Q: What does DD-PBE0 on HSE06 geometries give for Zn on Si's site next to interstitial C in diamond cubic Si (space group Fd-3m) (charge -1, spin 1/2, about C2v symmetry, nucleus: Si with 1 C at 1.80 Å and 3 Si at 2.33 to 2.46 Å, 1.8 Å from the atom with the most spin, mean of 2 alike) (remark: a lower, rearranged state exists)?
A: The net unpaired spin inside the atomic Voronoi polyhedron is 0.014 electrons.

Q: What does r2SCAN on HSE06 geometries give for the complex formed by an O interstitial and an O interstitial in quartz (SiO₂) (space group P3₂21) (charge +1, spin 1/2, about C2 symmetry, nucleus: Si with 4 O at 1.59 to 1.64 Å, 2.83 Å from the atom with the most spin, mean of 2 alike)?
A: The net unpaired spin inside the atomic Voronoi polyhedron is 0.000 electrons.

Task: estimate the hybrid DFT (HSE06) result for interstitial Fe in monoclinic HfO2 (space group P21/c) (charge -1, spin 1/2, about C1 symmetry, nucleus: Hf with 7 O at 2.04 to 2.25 Å, 4.43 Å from the atom with the most spin).
Answer: net unpaired spin inside the atomic Voronoi polyhedron 0.005 electrons and atomic d spin population ρd (PAW sphere) 0.004 electrons

Q: What does r2SCAN on HSE06 geometries give for substitutional Ga on the Si site in beta-Si₃N₄ (charge 0, spin 1/2, about Cs symmetry, nucleus: Si with 4 N at 1.69 to 1.75 Å, 4.45 Å from the atom with the most spin, mean of 2 alike)?
A: The net unpaired spin inside the atomic Voronoi polyhedron is -0.001 electrons.

Q: What does hybrid DFT (HSE06) give for Mn on Si's site in 4H-SiC (space group P63mc) (4H polytype, charge -1, spin 2, on the quasi-cubic site of Si, about Cs symmetry, nucleus: Si with 4 C at 1.85 to 1.90 Å, 3.12 Å from the atom with the most spin, mean of 2 alike)?
A: The net unpaired spin inside the atomic Voronoi polyhedron is 0.018 electrons, the l = 0 projected spin population in the atom's PAW sphere is 0.004 electrons and the net p-electron spin within the atom's projector augmented-wave sphere is 0.007 electrons.